We ran r2SCAN+rVV10 + transition-state theory with a kT/h prefactor on the oxygen vacancy near the interface between nitrided SiO2 and the polar faces of 4H-SiC (2.1 Å into the amorphous SiO2 from interface 1, the Si face, (0001), of 4H-SiC against nitrided SiO2, total charge 0, reaction: Si-Si + HF → Si-F + H-Si) (remark: one path at one site in one model; an end point may not be fully relaxed; not checked against measurements) and found that its common logarithm of the forward rate coefficient in s⁻¹, with zero-point correction, at 125 °C is 4.6, its common logarithm of the forward rate coefficient in s⁻¹, with zero-point correction, at 400 °C is 8.2, its log10 k_r (s⁻¹, ZPE-corrected, T = 125 °C) is -27.2 and its log10 k_r (s⁻¹, ZPE-corrected, T = 400 °C) is -10.6.
We ran HISS + transition-state theory with a kT/h prefactor on Si_2O≡Si dangling bond near the Si(001)/SiO2 interface (1.2 Å into the Si from interface 1, total charge +1, reaction: Si-H + H in a bond of the channel → bare Si + H2) (remark: one path at one site in one model; the reactants have a lower arrangement; the same calculation in HSE06 missed its lab check) and found that its common logarithm of the forward rate coefficient in s⁻¹, with zero-point correction, at 125 °C is -2.6 and its common logarithm of the forward rate coefficient in s⁻¹, with zero-point correction, at 400 °C is 4.0.
We ran r2SCAN + transition-state theory with a kT/h prefactor on an oxygen vacancy near the a-SiO2/β-Ga2O3(-201) interface (1.7 Å into the β-Ga2O3 from interface 1, total charge +2, reaction: H in the O vacancy + H on a nearby anion → the vacancy + H2) (remark: one path at one site in one model; the reactants have a lower arrangement; not checked against measurements) and found that its common logarithm of the forward rate coefficient in s⁻¹, with zero-point correction, at 125 °C is 1.2 and its common logarithm of the forward rate coefficient in s⁻¹, with zero-point correction, at 400 °C is 6.2.
When a near-interface Ge dangling bond with two Si and one Ge back-bonds at SiO2 on strain-relaxed Si0.25Ge0.75(001) (0.9 Å into the Si0.25Ge0.75 from interface 1, total charge 0, reaction: Ge• + H2O → Ge-OH + H) is calculated with RPBE + transition-state theory with a kT/h prefactor (remark: one path at one site in one model; the released atom ends up bonded, not free; not checked against measurements), the common logarithm of the forward rate coefficient in s⁻¹, with zero-point correction, at 125 °C is 3.9 and the common logarithm of the forward rate coefficient in s⁻¹, with zero-point correction, at 400 °C is 7.8.
When a gallium dangling bond back-bonded to three nitrogen atoms near the interface of SiO2 on polar GaN faces (0.7 Å into the GaN from interface 1, the Ga face, (0001), of GaN against SiO2, total charge 0, reaction: among the atoms of Ga-H + H2O, a step that breaks Ga-H and O-H and forms Ga-O, Ga-H and H-H) is calculated with RPBE + transition-state theory with a kT/h prefactor (remark: one path at one site in one model; a more direct path may be much lower; not checked against measurements), the common logarithm of the forward rate coefficient in s⁻¹, with zero-point correction, at 125 °C is 1.8 and the common logarithm of the forward rate coefficient in s⁻¹, with zero-point correction, at 400 °C is 6.6.
We ran HSE06 + transition-state theory with a kT/h prefactor on AsGaIn≡As• near Al2O3 on As-terminated In0.5Ga0.5As(001) (1.4 Å into the In0.5Ga0.5As from interface 2, the lower As-terminated (001) face of In0.5Ga0.5As against Al2O3, total charge 0, reaction: among the atoms of As-H + HF, a step that breaks As-H, As-H and Al-F and forms As-F and H-H) (remark: one path at one site in one model; a more direct path may be much lower; an end point may not be fully relaxed; more than one step, with one saddle converged; not checked against measurements) and found that its common logarithm of the forward rate coefficient in s⁻¹, with zero-point correction, at 125 °C is -15.3 and its common logarithm of the forward rate coefficient in s⁻¹, with zero-point correction, at 400 °C is -3.5.